{"compound": "MnVFe10", "space_group": "No. 12", "method": "DFT (PBEsol)", "remark": "doubtful", "enthalpy of mixing ΔH_mix from the Cmmm end members MnFe5 and VFe5 [meV per atom]": -5.351, "isotropic Poisson ratio (VRH)": 0.293, "speed of sound (longitudinal, polycrystalline) [km/s]": 6.469, "shear sound speed (polycrystalline) [km/s]": 3.497, "elastic Debye temperature θD [K]": 523.4}